Calculations on the (010) intermetallic NdNiAl4 surface in Cmcm, No. 63 with r2SCAN (remark: on (010), next to Nd) yield a ΔE‡_diss(H2S*, r²SCAN) of 0.20 eV and a transition-state (TS) energy for H2S splitting at the r2SCAN level of -0.601 eV.
Calculations on the (101) surface of LaPd2Ga in Pnma with r2SCAN (remark: on (101), S next to La, H to La and Pd) yield a ΔE‡_diss(H2S*, r²SCAN) of 0.07 eV and a transition-state (TS) energy for H2S splitting at the r2SCAN level of -0.66 eV.
With r2SCAN, we obtain for the (112) intermetallic LaNiIn4 surface in Cmcm, No. 63 (remark: on (112), S next to La and Ni, H to La) a ΔE‡_diss(H2S*, r²SCAN) of 0.35 eV and a transition-state (TS) energy for H2S splitting at the r2SCAN level of -0.593 eV.
Calculations on the (10-1) surface of Pd4AuB in C2/m with r2SCAN (remark: on (10−1), next to Pd) yield a ΔE‡_diss(H2S*, r²SCAN) of 0.25 eV, a transition-state (TS) energy for H2S splitting at the r2SCAN level of -0.636 eV and a final-state energy for H2S dissociation onto adjacent sites (r2SCAN) of -1.56 eV.
With r2SCAN, we obtain for the (105) surface of LuNiGe2 in Immm (remark: on (105), S next to Lu, H to Lu and Ni) a ΔE‡_diss(H2S*, r²SCAN) of 0.19 eV and a transition-state (TS) energy for H2S splitting at the r2SCAN level of -0.515 eV.
With r2SCAN, we obtain for the (121) surface of scandium nickel silicide Sc3Ni4Si4 in Immm, No. 71 (remark: on (121), S next to Sc, H to Ni and Sc) a ΔE‡_diss(H2S*, r²SCAN) of 0.12 eV and a transition-state (TS) energy for H2S splitting at the r2SCAN level of -0.661 eV.
With r2SCAN, we obtain for the (101) tetragonal Pt2Si surface (remark: on (101), next to Pt) a ΔE‡_diss(H2S*, r²SCAN) of 0.63 eV, a final-state energy for H2S dissociation onto adjacent sites (r2SCAN) of -0.50 eV and a transition-state (TS) energy for H2S splitting at the r2SCAN level of -0.025 eV.
With r2SCAN, we obtain for the (110) intermetallic BaPd2Zn3 surface in Cmcm, No. 63 (remark: on the Ba side of (110), S next to Ba, H to Pd) a ΔE‡_diss(H2S*, r²SCAN) of 0.01 eV, a final-state energy for H2S dissociation onto adjacent sites (r2SCAN) of -2.16 eV and a transition-state (TS) energy for H2S splitting at the r2SCAN level of -0.738 eV.
With r2SCAN, we obtain for the (001) surface of Pd5HgAs in P4/mmm (remark: on the Pd side of (001), nearest to Pd) a ΔE‡_diss(H2S*, r²SCAN) of 0.15 eV, a final-state energy for H2S dissociation onto adjacent sites (r2SCAN) of -1.38 eV and a transition-state (TS) energy for H2S splitting at the r2SCAN level of -0.531 eV.
Calculations on the (0001) surface of TiWNi6 in P-6m2 with r2SCAN (remark: on the WNi3 side of (0001), S nearest to W, H to Ni) yield a ΔE‡_diss(H2S*, r²SCAN) of 0.13 eV and a transition-state (TS) energy for H2S splitting at the r2SCAN level of -0.724 eV.
Calculations on the (001) surface of CrNi2B4 in Immm with r2SCAN (remark: on (001), next to Ni) yield a ΔE‡_diss(H2S*, r²SCAN) of 0.58 eV, a ΔE‡_diss from H2S(g) (r²SCAN) of 0.03 eV and a transition-state (TS) energy for H2S splitting at the r2SCAN level of 0.03 eV.
With r2SCAN, we obtain for the (10-10) intermetallic Sc2Ni3Ru surface in P63/mmc, No. 194 (remark: on (10−10), S next to Ni and Sc, H to Sc) a ΔE‡_diss(H2S*, r²SCAN) of 0.08 eV.